transition-state theory on r²SCAN+rVV10 gives SiH4 adsorbed on dried a-SiO2 with strained, exposed Si sites and 1.4 free OH/nm² (1.45 nm² supercell) (remark: not checked against measurements; one patch of a glass that a learned potential made; the slab has a lower form) an Arrhenius E_a for molecular desorption at 250 °C of 0.20 eV, a log10 of the frequency factor for molecular desorption in s⁻¹ at 250 °C of 13.9, a log10[k_des,mol (s⁻¹)] at 150 °C of 11.6, a log10[k_des,mol (s⁻¹)] at 250 °C of 12.1, a log10[k_des,mol (s⁻¹)] at 350 °C of 12.3 and a log10[k_des,mol (s⁻¹)] at 450 °C of 12.5.

transition-state theory on ωB97M-V//r²SCAN+rVV10 predicts that tricarbonyl(cycloheptatriene)molybdenum adsorbed on a-Si3N4 with 4.3 NH2/nm² and 4.3 NH/nm² (1.16 nm² supercell) (remark: not checked against measurements; one patch of a glass that a learned potential made; the slab has a lower form) has an Arrhenius E_a for molecular desorption at 250 °C of 0.85 eV, a log10[k_des,mol (s⁻¹)] at 150 °C of 7.6, a log10[k_des,mol (s⁻¹)] at 250 °C of 9.5, a log10[k_des,mol (s⁻¹)] at 350 °C of 10.9 and a log10[k_des,mol (s⁻¹)] at 450 °C of 11.8.

transition-state theory on r²SCAN+rVV10 predicts that HfCl4 adsorbed on a full inhibitor layer of trimethoxy(phenyl)silane (bound by SiPh(OMe)3 → SiC9H13O3* + ½ H2; 1.3 per nm²) on clean (110) surface of tungsten (1.48 nm² supercell) (remark: not checked against measurements; the inhibitors move aside, over an unknown barrier; with estimated vibrations) has an Arrhenius E_a for molecular desorption at 250 °C of 1.58 eV, a log10 of the frequency factor for molecular desorption in s⁻¹ at 250 °C of 18.3, a log10[k_des,mol (s⁻¹)] at 150 °C of -0.6, a log10[k_des,mol (s⁻¹)] at 250 °C of 3.1 and a log10[k_des,mol (s⁻¹)] at 350 °C of 5.5.

transition-state theory on rev-vdW-DF2//r²SCAN+rVV10 predicts that bis(diethylamino)silane adsorbed on clean (0001) surface of ruthenium (1.57 nm² supercell) (remark: this method missed its lab check on desorption) has an Arrhenius E_a for molecular desorption at 250 °C of 1.26 eV, a log10[k_des,mol (s⁻¹)] at 150 °C of 4.3, a log10[k_des,mol (s⁻¹)] at 250 °C of 7.2, a log10[k_des,mol (s⁻¹)] at 350 °C of 9.1 and a log10[k_des,mol (s⁻¹)] at 450 °C of 10.5.